Calculations on Cr3MnSe4 in P2/m (+2.4% uniaxial strain along [100]) with PBEsol yield an electronic density of states near the Fermi level (within about 0.2 eV) of 0.706 states/eV per atom, a spin polarization near the Fermi level of -14.85 %, a maximum atom-resolved spin moment of 3.477 μ_B, an E_strained − E_unstrained of 2.743 meV/atom and a uniaxial stress (tension positive) of 2.414 GPa.
Calculations on Cu2GaVSe4 in I-4 with r2SCAN yield a maximum atom-resolved spin moment of 1.776 μ_B.
With r2SCAN, we obtain for HfSnTe2Se2 in C2 (-0.75% uniaxial strain along [100]) a lattice parameter a of 8.805 angstrom, a b of 11.21 angstrom, a c-axis length of 6.200 angstrom, a calculated density of 5.371 g/cc, an average nearest-neighbor distance of 2.599 angstrom and a smallest first-neighbour distance of hafnium of 2.511 angstrom.
Calculations on Hf4VC5 in R-3m with SevenNet-l3i5 (machine-learned potential) yield an incompressibility of 247 GPa.
Calculations on Hf2Ag in I4/mmm (at 6 GPa) with SCAN yield an electronic density of states near the Fermi level (within about 0.2 eV) of 0.360 states/eV per atom and a ⟨v_F⟩ of 5.220 10⁵ m/s.
With PBE, we obtain for Ni in Fm-3m (-0.75% biaxial strain in the (001) plane) a net magnetic moment μ of 0.7 Bohr magnetons per atom. Experimentally, unstrained Ni (Fm-3m) has a saturation moment per atom of 0.616 μB (near 0 K).
With PW91, we obtain for rutile magnesium fluoride in P4_2/mnm a theoretical band gap E_g of 6.9 eV. In experiments on it, the optical gap is 11.8 eV (single crystal).
With r2SCAN, we obtain for a sheet of HfSeTe (+4.8% biaxial strain in its plane) an E_strained − E_unstrained of 43.73 meV/atom and a mean in-plane 2D stress (positive = tensile) of 3.182 N/m.